Simulation summary

Compound; Symmetry; Functional; Result
Ca3Ir4Ge4; I-43m; r2SCAN+rVV10; volume 19.6 Å³/atom
Si: the Si(001) surface with 1 N, 2 O and 2 H added, structure 31ceb5; -; PBEsol; energy from the start -4.40 eV